Simulation summary

| crystal | space group | case | method | total magnetic moment per atom [μB per atom] |
|---|---|---|---|---|
| CsRbRuCl₄Br₂ | I-4m2 | - | PBEsol+SOC | 0.22 |
| Co₂Pd₃Ni₄(110) surface | C2/m | 10.2 Å thick layer | HSE12 | 0.98 |